Simulation summary

Calculations on the uncharged aqueous species [ZrCl4(H2O)2] (singlet with an octahedral ligand arrangement) with B3LYP-D4/C-PCM with no outer waters yield a O-H bond length of the most positive H of 0.972 Å, a zero-point energy of 139.0 kJ/mol and a coordination number of Zr of 6.